First-principles data

We ran r2SCAN with HSE06 band edges on a Cu interstitial defect (Cu_i) in rhombohedral perovskite LaAlO3 (remark: a lower state may be missing) and found that its zero-phonon line for electron capture in charge state +2 is 2.98 eV, its dFC (electron capture, initial charge state +2) is 1.15 eV, its mean phonon energy ħω for electron capture at q = +2 is 75 meV, its classical barrier for nonradiative electron capture in the +2 charge state is 0.73 eV and its 300 K emission peak width (FWHM) for capture of a CBM electron by the +2 charge state is 0.73 eV.
When a Zr substitutional on Al (Zr_Al) in cubic ordered Ga0.25Al0.75P in P-43m (an ordered alloy) is calculated with DD-RSH-CAM (remark: this method missed its lab check on levels), the ZPL (h⁺ capture at q = 0) is 1.72 eV, the Franck–Condon shift for hole capture at charge 0 is 0.12 eV, the luminescence peak if a centre of charge 0 captures a hole radiatively is 1.59 eV and the full width at half maximum of the emission band at 300 K for hole capture at charge 0 is 0.19 eV.
We ran r2SCAN+rVV10 with HSE06 band edges on a Ba substitutional on Ga (Ba_Ga) in GaSb-I (remark: an unsure finite-size correction; not converged with the cell's size; a charge may not be stable; this method missed its lab check on levels) and found that its zero-phonon line for electron capture in charge state 0 is 0.50 eV.
When a Pd substitutional on Te (Pd_Te) in alpha-TeO2 in P4_12_12 is calculated with r2SCAN with HSE06 band edges, the zero-phonon line for electron capture in charge state -1 is 2.57 eV, the dFC (electron capture, initial charge state -1) is 0.97 eV, the mean phonon energy ħω for electron capture at q = -1 is 49 meV, the lower limit of the Huang-Rhys parameter for electron capture at q = -1 is 19.6, the classical barrier for nonradiative electron capture in the -1 charge state is 0.66 eV and the 300 K emission peak width (FWHM) for capture of a CBM electron by the -1 charge state is 0.60 eV.
We ran r2SCAN with HSE06 band edges on Ag on Zr's site in HfZrO4 in P-1 (an ordered alloy) and found that its ZPL (h⁺ capture at q = -3) is 3.02 eV, its Franck–Condon shift for hole capture at charge -3 is 0.94 eV, its ⟨ħω⟩ (h⁺ capture, initial q = -3) is 55 meV, its classical hole capture barrier from the configuration coordinate diagram (initial charge -3) is 1.14 eV and its full width at half maximum of the emission band at 300 K for hole capture at charge -3 is 0.60 eV.
We ran hybrid DFT (HSE06) on Re on Zr's site in Pb2ZrTiO6 in R3m and found that its zero-phonon line for electron capture in charge state +3 is 2.08 eV, its dFC (electron capture, initial charge state +3) is 0.80 eV, its mean phonon energy ħω for electron capture at q = +3 is 77 meV, its classical barrier for nonradiative electron capture in the +3 charge state is 0.50 eV, its emission peak energy for radiative electron capture in charge state +3 is 1.27 eV and its 300 K emission peak width (FWHM) for capture of a CBM electron by the +3 charge state is 0.62 eV.
We ran DD-RSH-CAM on a C substitutional on Zn (C_Zn) in tetragonal ordered Mg0.5Zn0.5Se in P-4m2 (an ordered alloy) and found that its ZPL (h⁺ capture at q = 0) is 2.22 eV, its Franck–Condon shift for hole capture at charge 0 is 0.91 eV, its ⟨ħω⟩ (h⁺ capture, initial q = 0) is 20 meV, its lower bound on the Huang–Rhys factor S for hole capture in charge state 0 is 44.7, its classical hole capture barrier from the configuration coordinate diagram (initial charge 0) is 0.48 eV and its luminescence peak if a centre of charge 0 captures a hole radiatively is 1.32 eV.
When a Fe substitutional on Si (Fe_Si) in tetragonal HfSiO4 in I4_1/amd is calculated with r2SCAN with HSE06 band edges (remark: this method missed its lab check on levels), the zero-phonon line for electron capture in charge state 0 is 4.83 eV, the dFC (electron capture, initial charge state 0) is 1.14 eV, the mean phonon energy ħω for electron capture at q = 0 is 87 meV, the lower limit of the Huang-Rhys parameter for electron capture at q = 0 is 13.2, the classical barrier for nonradiative electron capture in the 0 charge state is 2.99 eV and the 300 K emission peak width (FWHM) for capture of a CBM electron by the 0 charge state is 0.77 eV.
When a Ba substitutional on Al (Ba_Al) in cubic ordered Ga0.875Al0.125As in F-43m (an ordered alloy) is calculated with DD-RSH-CAM (remark: this method missed its lab check on levels), the zero-phonon line for electron capture in charge state 0 is 0.91 eV, the dFC (electron capture, initial charge state 0) is 0.38 eV, the mean phonon energy ħω for electron capture at q = 0 is 14 meV, the lower limit of the Huang-Rhys parameter for electron capture at q = 0 is 27.2, the classical barrier for nonradiative electron capture in the 0 charge state is 0.18 eV and the emission peak energy for radiative electron capture in charge state 0 is 0.53 eV.
We ran DD-RSH-CAM on a Cr substitutional on Zn (Cr_Zn) in orthorhombic ordered Mg0.5Zn0.5O in Pmc2_1 (an ordered alloy) (remark: this method missed its lab check on levels) and found that its zero-phonon line for electron capture in charge state +2 is 3.53 eV, its dFC (electron capture, initial charge state +2) is 1.67 eV, its mean phonon energy ħω for electron capture at q = +2 is 90 meV, its lower limit of the Huang-Rhys parameter for electron capture at q = +2 is 18.6, its classical barrier for nonradiative electron capture in the +2 charge state is 0.52 eV and its emission peak energy for radiative electron capture in charge state +2 is 1.86 eV.
When vanadium (V, which isn't a vacancy) on Mo's site in 2H-MoSe2 in P63/mmc is calculated with DD-RSH-CAM (remark: not converged with the cell's size; this method missed its lab check on levels), the zero-phonon line for electron capture in charge state 0 is 1.10 eV, the dFC (electron capture, initial charge state 0) is 0.01 eV, the emission peak energy for radiative electron capture in charge state 0 is 1.08 eV and the 300 K emission peak width (FWHM) for capture of a CBM electron by the 0 charge state is 0.06 eV.
When a Ru substitutional on Zn (Ru_Zn) in sphalerite (ZnS) is calculated with DD-RSH-CAM, the ZPL (h⁺ capture at q = -1) is 2.73 eV, the Franck–Condon shift for hole capture at charge -1 is 0.26 eV, the ⟨ħω⟩ (h⁺ capture, initial q = -1) is 28 meV, the lower bound on the Huang–Rhys factor S for hole capture in charge state -1 is 9.0, the classical hole capture barrier from the configuration coordinate diagram (initial charge -1) is 5.94 eV and the luminescence peak if a centre of charge -1 captures a hole radiatively is 2.47 eV.
When a P interstitial defect (P_i) in cubic ordered Mg0.75Cd0.25Te in P-43m (an ordered alloy) is calculated with r2SCAN+rVV10 with HSE06 band edges + a polaron self-interaction correction (remark: a lower state may be missing; a charge may not be stable), the zero-phonon line for electron capture in charge state 0 is 1.20 eV, the dFC (electron capture, initial charge state 0) is 0.30 eV, the mean phonon energy ħω for electron capture at q = 0 is 31 meV, the lower limit of the Huang-Rhys parameter for electron capture at q = 0 is 9.6, the classical barrier for nonradiative electron capture in the 0 charge state is 0.69 eV and the 300 K emission peak width (FWHM) for capture of a CBM electron by the 0 charge state is 0.31 eV.
When a Mn interstitial defect (Mn_i) in tetragonal ordered In0.5Al0.5P in P-4m2 is calculated with hybrid DFT (HSE06) (remark: a lower state may be missing; this method missed its lab check on levels), the ZPL (h⁺ capture at q = +1) is 1.55 eV, the Franck–Condon shift for hole capture at charge +1 is 0.13 eV, the luminescence peak if a centre of charge +1 captures a hole radiatively is 1.42 eV and the full width at half maximum of the emission band at 300 K for hole capture at charge +1 is 0.19 eV.
When Mn on Pb's site in tetragonal PbTiO3 in P4mm is calculated with hybrid DFT (HSE06) (remark: this method missed its lab check on levels), the ZPL (h⁺ capture at q = 0) is 1.59 eV.